α-strontium metagermanate by BSE on r2SCAN -> O K-edge linear dichroism 4.95 Mb, BSE core-exciton binding energy of the first O K-edge peak 1.8 eV
thallium indium sulfide-III, (0001) surface by r2SCAN+rVV10 -> ionization potential (IP) 4.53 eV
TaW7 [P4/mmm], (113) surface by r2SCAN+rVV10 -> E_vac − EF 4.57 eV
Al4C4Zr [P-3m1] by DFT-PBEsol -> phonon-limited resistivity along the most conductive direction at 300 K 38.37 μΩ·cm, electrical resistivity anisotropy ratio (max/min) 38.88, phonon contribution to the electrical resistivity at 77 K (Ziman formula) 3.81 μΩ·cm, phonon-limited temperature coefficient of resistivity α (300 K) 0.492 % per K, Drude relaxation time at 300 K 21.0 fs, PBEsol plasma energy 2.03 eV
Mg2O3V [Immm], temperature: 300 by Boltzmann equation in r2SCAN+U (remark: without scattering by spins) -> r2SCAN+U BTE lattice thermal conductivity κ_lat at 300 K, averaged over x, y and z 34.35 W/(m·K), lowest directional κL at 300 K (r2SCAN+U, phonon BTE) 30.76 W/(m·K), ratio of κph along the most conductive direction to that along the least conductive (300 K, Boltzmann equation, r²SCAN+U) 1.26
tritin tetraoxide [P2_1/c] by r2SCAN+rVV10 -> net magnetic moment μ 0.00 μB/atom
Ag3PSe4 [Pmn2_1] by DD-RSH-CAM with spin-orbit coupling -> calculated DD-RSH-CAM direct–fundamental gap difference Eg,dir − Eg 0.13 eV
BaLaPb [I4/mmm] by DFT-r2SCAN -> heat of formation -0.68 eV per atom
InAlAs2 [R3m] by DFT-HSE06 -> net magnetic moment μ 0.00 μB/atom
O6PtSr3Zn [R-3c] by HSE06+D3 -> net magnetic moment μ 0.00 μB/atom
Cd2MgO4Zn [Imma] by r2SCAN's bands fitted to HSE06's (with spin-orbit coupling) -> input bandgap (HSE06+SOC) 1.92 eV
discandium trisulfide [Fddd] by r2SCAN with independent particles and HSE06's gap, where absorption reaches 1 per μm (remark: 0.81 eV above the gap) -> E(α = 1 μm⁻¹) 2.80 eV
BaN3W [P2_1/c] by DFT-HSE06 -> 300 K lattice thermal conductivity (LTC) along a from the Peierls–Boltzmann equation using HSE06 2.12 W/(m·K), lattice thermal conductivity along the b axis at 300 K from the Boltzmann transport equation with HSE06 3.09 W/(m·K), lattice thermal conductivity along the c axis at 300 K (BTE, HSE06) 1.55 W/(m·K), MFP below which phonons contribute 50% of κ_lat at 300 K (HSE06, BTE) 12.5 nm, HSE06-BTE average κ_lat at 300 K with no isotope scattering 2.49 W/(m·K), relative contribution of four-phonon processes to the scattering of heat-carrying modes at 300 K, from the Boltzmann transport equation with HSE06 10.0 %
LiRu2Si [Fm-3m], (210) surface by DFT-r2SCAN -> surface formation energy 1.90 J/m^2
Co3Fe8O16Zn [P1] by r2SCAN+U -> lowest optical phonon frequency at Γ 121 cm^-1
LaSiTe3 [P21/c], temperature: 100 by Boltzmann equation in r2SCAN -> r2SCAN BTE lattice thermal conductivity at 100 K, averaged over x, y and z 2.35 W/(m·K), lowest directional κL at 100 K (r2SCAN, phonon BTE) 1.98 W/(m·K), max-to-min anisotropy ratio of the phonon thermal conductivity at 100 K from r²SCAN BTE calculations 1.38, mean relative phonon linewidth at 100 K (BTE, r2SCAN) 0.62 %, off-diagonal share of the lattice thermal conductivity at 100 K from r2SCAN Boltzmann transport 3.48 %
AgAsCa [Pnma] by Boltzmann equation in r2SCAN -> off-diagonal share of the lattice thermal conductivity at 300 K from r2SCAN Boltzmann transport 21.00 %, κph anisotropy (most conductive over least conductive direction) at T = 300 K in r2SCAN 1.34, κ_lat along the lowest-conductivity axis (T = 300 K, r²SCAN) 1.00 W/(m·K), r2SCAN average phonon linewidth-to-frequency ratio at 300 K 4.4 %, r2SCAN BTE lattice thermal conductivity at 300 K, averaged over x, y and z 1.13 W/(m·K)
Ga2S2Te [I4_1md] by r2SCANh (remark: without LO-TO splitting) -> ω_max(Γ) 391 cm^-1
Cu4HfSe4 [I-42m] by r2SCAN's bands fitted to HSE06's (with spin-orbit coupling) -> input bandgap (HSE06+SOC) 2.43 eV
AsCa4Cl5 [Cmmm] by r2SCANh, of the electrons alone, at long wavelengths -> linear birefringence 0.039, index of refraction (n) 1.839
BaGa3Mg5 [Cmcm], (001) surface by DFT-r2SCAN (remark: perhaps lowered by a distortion) -> surface formation energy 0.78 J/m^2
β-K2SO4-type dibarium silicate by a photodiode's simulation (drift-diffusion, with HSE06's gap and AMSET on r2SCAN's bands) -> η × f_3dB 0.00 GHz, quantum efficiency η at λ = 248 nm 0.00 %
Ni8GeSi7 [P-1] by DFT-r2SCAN -> shear modulus G 86.8 GPa, Young's modulus (Y) 224 GPa
CdSeTeZn [R3m] by r2SCAN+rVV10 -> aa component of the lattice thermal conductivity tensor at 300 K (BTE with r2SCAN force constants) 6.97 W/(m·K), b-axis lattice thermal conductivity at 300 K from the Boltzmann transport equation with r2SCAN 6.97 W/(m·K), κL,c(300 K) from DFT (r2SCAN) + phonon BTE 6.23 W/(m·K), Λ50 at 300 K (phonon BTE, r2SCAN) 101.2 nm, r2SCAN-BTE orientationally averaged lattice thermal conductivity at 300 K in the isotopically pure limit 6.87 W/(m·K), τ_4ph⁻¹/τ_tot⁻¹ for heat-carrying modes (r2SCAN-BTE, T = 300 K) 21.2 %